First-principles data

According to r²SCAN+rVV10, one Pt atom on free-standing monolayer 1H-MoS2 with two neighbouring S vacancies in the upper face (where it lands from below) has a Bader charge of Pt of 0.10 e, a Hirshfeld moment of Pt of 0.00 μB, a net spin moment of 0 μB, a shortest Pt-S distance of 2.24 Å and a shortest Pt-Mo distance of 2.65 Å.
At the r²SCAN+rVV10 level, one H2 molecule on free-standing monolayer 1H-MoS2 with two S vacancies, one in each face and as close as they can be (at the saddle point for passage through the sheet) (remark: the gas bonds to the opening on its way, and may stay there; the molecule splits and forms again on the way; the molecule can also react with the sheet) shows a harmonic wavenumber of the guest with the sheet held still (highest mode) of 3656 cm-1, a harmonic wavenumber of the guest with the sheet held still (2nd highest mode) of 992 cm-1, a harmonic wavenumber of the guest with the sheet held still (3rd highest mode) of 595 cm-1, a harmonic wavenumber of the guest with the sheet held still (4th highest mode) of 524 cm-1, a harmonic wavenumber of the guest with the sheet held still (5th highest mode) of 429 cm-1 and an imaginary wavenumber along the path with the sheet held still of 659 cm-1.
According to rev-vdW-DF2, decomposition of adsorbed CH2CH to adsorbed CH2 and adsorbed CH on Al/Ir-terminated IrAl(110) has a C-C distance in the transition state (breaking bond) of 2.37 Å, a magnitude of the transition state's imaginary frequency (rigid slab) of 107 cm-1, a net Bader charge on the adsorbate in the transition state of -1.16 e and a zero-point correction to the forward barrier of -0.10 eV.
According to PBEsol + Landauer transport, the Σ3 (552)/(112)[1-10] asymmetric tilt grain boundary in CsCl-type RuAl (remark: the same calculation in r2SCAN missed its lab check on pure metals' clean boundaries; its magnetic state is unsure) has a specific resistance of 1.52 fΩ m², a mean electron reflection probability (incident from the (552) grain) of 67.7 %, a mean electron reflection probability (incident from the (112) grain) of 67.4 % and a Landauer conductance per area of 0.4455 ×10¹⁵ S/m².
At the LC-ωPBE-D3(BJ)/SMD//B3LYP-D4 level, Hf–O bond cleavage in Hf(OH)3-OHf(OH)3 (a cluster model of HfO2) by OH⁻ in aqueous solution (explicit solvation by 3 extra waters, 1 molar etchant, hydrolytic mechanism) (remark: this method missed its lab check; includes the metal's uptake of water; the metal may hold too few waters; forms with a further bridge, which can be much lower, were left out) shows a Gibbs energy of the reactant complex relative to the separated reactants (25 °C) of -142.3 kJ/mol, a Gibbs energy of the transition state relative to the separated reactants (Hf-O breaks, 25 °C) of -86.3 kJ/mol and a Gibbs energy of the product complex relative to the separated reactants (25 °C) of -87.6 kJ/mol.
At the DFT (PBEsol) level, TaN (P-6m2) (WC structure, strained along the (0001) normal, in-plane lattice vectors fixed) (remark: past the first instability in r2SCAN) shows a true tensile stress (at 33% tensile strain) of 113.5 GPa, a true tensile stress (at 36% tensile strain) of 112.3 GPa and a true tensile stress (at 39% tensile strain) of 109.1 GPa.
At the harmonic transition-state theory on rev-vdW-DF2 level, CH3OH* → CH3* + OH* on Ni(111) (remark: this method missed its lab check on barriers) shows a log10 of the forward rate constant in s⁻¹ (200 °C) of -3.6, a log10 of the forward rate constant in s⁻¹ (300 °C) of -0.7, a log10 of the forward rate constant in s⁻¹ (400 °C) of 1.3, a log10 of the backward rate constant in s⁻¹ (300 °C, per site at unit coverages) of -6.8 and a log10 of the reaction probability per collision from the gas (300 °C) of -12.0.
At the DFT (r2SCAN) level, an In atom (bonded to 6 O; 3.92 Å from the defect) at interstitial H (charge +1; as a hydroxyl; nearest metals Zn at 2.4 Å, Zn at 2.5 Å, In at 2.5 Å, Zn at 2.5 Å and Ga at 2.6 Å) in amorphous phase of In-Ga-Zn-O with 5:1:6 cation stoichiometry (remark: such values missed their lab check, which had only other elements; a learned potential made the glass) shows a quadrupole coupling C_Q of ¹¹⁵In of 110 MHz and a field-gradient asymmetry η of 0.62.